Q: What does r²SCAN give for a neutral silver vacancy in Ag2CdGeS4 [Pmn21, No. 31] (Ag-rich limit)?
A: The formation energy without structural relaxation is 1.14 eV.

Q: What does r2SCAN+rVV10 give for a neutral P vacancy in NiPS3 [C2/m] (P-rich)?
A: The formation energy without structural relaxation is 5.76 eV and the Δμ_tot is 3 Bohr magnetons.

Q: What does r²SCAN give for a neutral oxygen vacancy in Zn3Sb4O6F6 [I-43m, No. 217] (O-rich limit)?
A: The formation energy without structural relaxation is 4.15 eV and the Δμ_tot is 0.0 Bohr magnetons.

Task: estimate the r²SCAN result for a neutral Ir vacancy in YIr4B4 [P42/n] (Ir-rich).
Answer: formation energy without structural relaxation 3.03 eV and Δμ_tot 0.0 Bohr magnetons

Q: What does r2SCAN+rVV10 give for a neutral cesium vacancy in intermetallic CsPd2Bi2 [C2/m, No. 12] (Cs-rich limit)?
A: The formation energy without structural relaxation is 2.32 eV and the Δμ_tot is 0.0 Bohr magnetons.

Q: What does r²SCAN give for a neutral Ca vacancy in Ca3NbN3 [Cmcm] (site 4c at 0 0.11 0.25, Ca-rich)?
A: The formation energy without structural relaxation is 4.94 eV.

Task: estimate the r²SCAN result for a neutral aluminum vacancy in Al2Ge2O7 [C2/c, No. 15] (Al-rich limit).
Answer: formation energy without structural relaxation 14.49 eV and Δμ_tot 3 Bohr magnetons

Task: estimate the r2SCAN+rVV10 result for a neutral phosphorus vacancy in BaPTe3 [P21/c, No. 14] (P-rich limit).
Answer: formation energy without structural relaxation 3.74 eV and Δμ_tot 1 Bohr magnetons

Task: estimate the r²SCAN result for a neutral barium vacancy in stillwellite-type BaBPO5 (Ba-rich limit).
Answer: formation energy without structural relaxation 12.20 eV

Task: estimate the r²SCAN result for a neutral titanium vacancy in rhombohedral BaTiO3 (Ti-rich limit).
Answer: formation energy without structural relaxation 17.12 eV and Δμ_tot 2 Bohr magnetons

Task: estimate the r²SCAN result for a neutral nitrogen vacancy in Ca3AsN [Pnma, No. 62] (N-rich limit).
Answer: formation energy without structural relaxation 4.18 eV

Q: What does r²SCAN give for a neutral oxygen vacancy in La2Cu(SeO3)4 [P21/c, No. 14] (4e (0.06, 0.11, 0.83), O-rich environment)?
A: The formation energy without structural relaxation is 2.71 eV and the Δμ_tot is 0.0 Bohr magnetons.